Computed values

HISS run on oxygen at an interstitial site near the junction of monoclinic-phase HfO₂(001) and amorphous SiO₂, distance to interface 2 = 5.4 Å, in a-SiO₂, CN(Si) = 2 at q = 0, CN(Si) = 2 at q = -2 (remark: one site in one model; a metastable level in HSE06; the defect moves or rebonds away from this site; not converged with the cell's size; the same calculation in HSE06 missed its lab check) finished: Fermi level above the monoclinic HfO₂ VBM at which charge states -1 and -2 have equal formation energy = 2.13 eV